Calculations on the (100) surface of Au3InSb2 (I4/mmm) (4.0 Å film) with BEEF-vdW (remark: doubtful: it includes the strain energy of another functional's geometry) yield a surface energy of 0.4 J/m2.
With SCAN, we obtain for Zr2SeS (No. 74) (remark: doubtful: it includes the strain energy of another functional's geometry) a formation energy of -1.5 eV/atom.
With HSE12s, we obtain for the (101) facet of LaAuO (No. 129) (14.1 Å thick film) an ionization potential of 4.2 eV.
Calculations on a (001)-oriented slab of Rb2HgGeSe4 (thickness t ≈ 14 Å (ordered-cell indices), Te substitution at the outermost Se sites) with HSE06 (remark: doubtful: the cells may differ in a second way, such as a distortion that only some of them made, so their differences needn't come from the stated change) yield a calculated band gap of 1.4 eV.
Calculations on a neutral Si vacancy (site 5 of 5) in gamma-Ni31Si12 (supercell of 43 atoms, under silicon-rich conditions) with r²SCAN yield a formation energy of 2.7 eV.
With MS1, we obtain for a Ge-for-As substitution in In4P2AsSb (No. 82) (site fraction 1/5) (remark: doubtful: it includes the strain energy of another functional's geometry) a substitution energy of 1.3 eV.
Calculations on a neutral O interstitial in Hf3ZrO (P1) (30-atom cell, from the pure elements) with HSE06 (remark: doubtful: it includes the strain energy of another functional's geometry) yield a formation energy of -5.3 eV.
Calculations on the (001) surface of CrAg8 (I4/mmm) (8.1 Å film) with r²SCAN yield a largest spin moment on one atom of 4.321 μB.
Calculations on the (11-20) surface of LaHg2 (P6/mmm) (12.5 Å film) with PET-OMAD-S (machine-learned potential) yield a surface energy of 0.8 J/m2.
Calculations on a neutral H interstitial in WCo3Ni4 (I4/mmm) (32-atom cell) with r²SCAN yield a largest shift of a host atom of 0.037 Å.
Calculations on Cu3Au-type TiIr3 with vdW-DF3-opt1 yield a density of states within about 0.2 eV of the Fermi level of 0.705 states/eV per atom and a mean Fermi velocity of 4.817 10⁵ m/s.
With r2SCAN+SOC, we obtain for Ta4Mo5 (No. 139) a formation energy of -0.1 eV/atom.
With optB88-vdW, we obtain for an I-for-S substitution (site 4 of 4) in 6R-TaS2 (site fraction 1/16) a density of states within about 0.4 eV of the Fermi level of 0.565 states/eV per atom.
Calculations on a Si-for-Al substitution in V3W2Al (No. 123) (site fraction 1/4) with PBEsol (remark: doubtful: the average over energy may be far from the value at the Fermi level itself, and can even change the other way) yield a density of states within about 0.4 eV of the Fermi level of 0.829 states/eV per atom.
Calculations on a two-dimensional crystal of In2PbF4 (No. 139) (3-layer) with vdW-DF3-opt1 yield an ionization potential of 4.9 eV.
Calculations on D022 VPt3 with BEEF-vdW yield a density of states within about 0.4 eV of the Fermi level of 0.942 states/eV per atom, a spin polarisation near the Fermi level of 24.84 % and a largest spin moment on one atom of 0.695 μB. As measured, VPt3 (phase not stated) has an ordered moment of 1 μB (for V, 1.7 K, atomically ordered).
With PBEsol, we obtain for the (10-11) facet of MgZn2N2 (No. 164) (12.8 Å thick film) an electron affinity of 3.7 eV.
With N12, we obtain for Sr2ZrS2Te2 (No. 139) a volume of 29 Å³/atom.
Calculations on a S-for-N substitution in Zr6NO (No. 148) (site fraction 1/4) with mBEEF (remark: doubtful: it includes the strain energy of another functional's geometry) yield a substitution energy of 1.0 eV.
Calculations on Ba4Zn2In (No. 166) with PBEsol yield a volume of 38 Å³/atom.
With PBEsol, we obtain for the (100) facet of Sr2HfSnO6 (No. 87) (8.5 Å thick film) an ionization potential of 6.0 eV.
Calculations on the (001) facet of CoTeO3 (No. 62) (5.3 Å thick film) with r²SCAN (remark: not the ground state) yield an electron affinity of 3.6 eV.
Calculations on the (010) facet of Sc5TiAs6 (No. 12) (11.4 Å thick film) with HSE06 yield a density of states within about 0.2 eV of the Fermi level of 0.236 states/eV per atom.
Calculations on the (110) facet of Pt3Ag2 (No. 139) (3.9 Å thick film) with HSE06 (remark: doubtful: it includes the strain energy of another functional's geometry) yield a surface energy of 1.6 J/m2.